Simulation summary

a-InGaZnO₄, H atom (neighbours Zn at 1.61 Å (which has 4 O), In at 1.98 Å (4 O); nearest O at 2.42 and 2.44 Å) with the most spin in its sphere at interstitial H (charge 0; as H on metal; nearest metals Zn at 1.6 Å, In at 2.0 Å, Zn at 2.5 Å, Zn at 2.7 Å and Ga at 3.0 Å) / HSE06 on r2SCAN geometries (remark: a learned potential made the glass; the structure isn't a minimum in HSE06; this form is never the stable one in HSE06) / ¹H a_iso: 645 MHz / principal ¹H hyperfine coupling constant of least magnitude: 644 MHz / ¹H hyperfine coupling tensor principal component (intermediate in magnitude): 644 MHz / principal hyperfine parameter Aii of ¹H (largest in magnitude): 648 MHz